First-principles data

CBr4 (space group I-42m, no. 121)
functional: HISS+SOC
calculated band gap: 4.84 eV

In2SnGeGa2Se6 (space group Amm2), +2.25% biaxial strain in the (001) plane
functional: r2SCAN
lattice constant a: 5.822 Å
lattice constant b: 5.814 Å
lattice constant c: 17.17 Å
density: 5.910 g/cm³
mean distance to the nearest neighbour: 2.778 Å
shortest distance from In to its first shell of neighbours: 2.825 Å